Computed values

Calculations on NaReO3 (Pm-3m) with DFT-PBEsol yield a current spin polarization P (majority minus minority) of 0.0 %.
Calculations on intermetallic Li2CaIn (Fm-3m) with r2SCAN+rVV10 yield a solar absorptivity of a planar surface of 51 %, a plasmonic FOM (−Re ε/Im ε) at 555 nm of 0.00, a reflectivity R(λ = 555 nm) of 45 %, a visible light transmittance of a film 10 nm thick of 31 %, a reflectance contrast between polarisations at 555 nm of 0 points and a median-to-maximum ratio of the plasma frequencies along the three principal axes of 1.
With DFT (r2SCAN), we obtain for MnMg2SbN (P4/mmm) a mass density of 4.94 g/cm3 and a cohesive energy Ec of 3.41 eV/atom.
Calculations on NiPd2Be3 (P4/mmm) with DFT (r2SCAN) yield a ΔEf of -0.52 eV/atom.
With hybrid DFT (HSE06), we obtain for NaBF4 (I-42m) a computed minimum direct band gap of 11.00 eV.
With DFT (r2SCAN), we obtain for intermetallic Li4BaCd (Cmcm) a ΔEf of -0.11 eV/atom.
With DFT-PBEsol, we obtain for Be2Na2AsP (P-6m2) (temperature: 300) a κL in the highest-conductivity direction (BTE, PBEsol, 300 K) of 12.81 W/(m K), an orientation-averaged κph at 300 K with all elements monoisotopic, from PBEsol Boltzmann transport of 9.15 W/(m K), a relative contribution of four-phonon processes to the scattering of heat-carrying modes at 300 K, from the Boltzmann transport equation with the PBEsol functional of 23 % and a mean free path at which the normalised cumulative κph reaches 0.5 at 300 K in PBEsol BTE calculations of 19.2 nm.
Calculations on hafnium niobium gallium carbide (HfNb3GaC3) (R3m) with DFT (r2SCAN) yield a volume of 13.2 Å³/atom.